At the HSE06 level, rhombohedral Zn2TiSnO6 [R3] shows a V/N of 10.7 Å³/atom.